DFT results

| Crystal | Space group | System | Functional | Remark | Mean density of states in a window of roughly ±0.4 eV centred on EF [states/eV per atom] |
|---|---|---|---|---|---|
| TiTa | P4/mmm | neutral Ti on the Ta site (Ti_Ta) (8-fold site), 32-atom cell | HISS | - | 1.206 |
| Ti4C2SbP | P-6m2 | Pb substituting for Sb, 1 in 4 | vdW-DF3-opt1 | - | 0.479 |
| Ta6NbMo | Cmmm | substitutional W on the Mo site (W_Mo), 1 in 4 | v2-sregTM | - | 1.245 |
| Hf3SSe3Te2 | P3m1 | - | MS-PBEl | - | 0.191 |
| permingeatite (Cu3SbSe4) | - | substitutional Li on the Cu site (Li_Cu) (site 1 of 2), 1 in 12 | HISS | - | 0.040 |
| Hf5Ti5Ge6 | Amm2 | neutral Ge vacancy (site 3 of 4), 32-atom cell | rev-vdW-DF2 | - | 0.724 |
| HfRu2Ge | Fm-3m | substitutional Pb on the Ge site (Pb_Ge), 1 in 8 | HSE06 | - | 0.064 |
| Y3Pd12Ag | P4/mmm | - | PBEsol | - | 0.710 |
| Rh6B2Sn3Bi2 | P-62m | - | r2SCAN+SOC | - | 0.407 |
| Ba3TaSn2O9 | P4/mmm | neutral Ba vacancy (site 1 of 2), 30-atom cell | HSE06 | - | 0.000 |
| ordered Hf0.2Zr0.8C | C2/m | neutral O in an interstitial position (O_i), 30-atom cell | PBEsol | - | 0.177 |
| Ag15InSn4 | P4/mmm | - | PBEsol | doubtful | 0.326 |